Computed values

According to PBEsol on rescaled r2SCAN geometries, a free-standing 1.79 nm thick (100) film of Al (space group Fm-3m) (9 atomic layers, 300 K, current along [001]) (remark: not checked against measurements) has a width-normalized ballistic conductance of 33.5 G₀/nm, a ballistic conductance per unit cross-sectional area of 1.43 ×10¹⁵ S/m², a Sharvin conductance per unit area relative to the bulk value of 0.927 and a (σ/τ)/(σ/τ)_bulk at equal constant τ of 0.892.

According to DFT-r2SCAN, a free-standing 1.35 nm thick (110) film of Rh (space group Fm-3m) (10 atomic layers, 300 K, current along [001]) (remark: not checked against measurements; magnetic here, unlike the bulk, perhaps spuriously; functionals differ widely on its moments) has a conductance per unit width in the ballistic limit (Fermi energy shifted by -0.2 eV) of 23.7 G₀/nm, a conductance per unit width in the ballistic limit (Fermi energy shifted by -0.1 eV) of 21.8 G₀/nm, a conductance per unit width in the ballistic limit (Fermi energy shifted by +0.1 eV) of 19.8 G₀/nm and a conductance per unit width in the ballistic limit (Fermi energy shifted by +0.2 eV) of 19.9 G₀/nm.

According to DFT-r2SCAN, a free-standing 1.12 nm thick (10-10) film of MoP (space group P-6m2) (8 atomic layers, unlike faces with the top one P-terminated, with 9.7 N atoms/nm² adsorbed in an ordered layer on the top face, 300 K, current along [1-210]) (remark: not checked against measurements; the adsorbed layer is unstable against desorbing as molecules) has a conductance per unit width in the ballistic limit (Fermi energy shifted by -0.2 eV) of 9.27 G₀/nm, a conductance per unit width in the ballistic limit (Fermi energy shifted by -0.1 eV) of 9.11 G₀/nm, a conductance per unit width in the ballistic limit (Fermi energy shifted by +0.1 eV) of 7.97 G₀/nm and a conductance per unit width in the ballistic limit (Fermi energy shifted by +0.2 eV) of 7.83 G₀/nm.

According to PBEsol + non-self-consistent spin-orbit coupling on rescaled r2SCAN geometries, a free-standing (0001) nanofilm (thickness 1.51 nm) of osmium (space group P63/mmc) (7 atomic layers, 300 K, current along [1-100]) (remark: not checked against measurements) has a width-normalized ballistic conductance of 24.9 G₀/nm, a ballistic conductance per unit cross-sectional area of 1.28 ×10¹⁵ S/m², a Sharvin conductance per unit area relative to the bulk value of 1.17 and a (σ/τ)/(σ/τ)_bulk at equal constant τ of 1.01.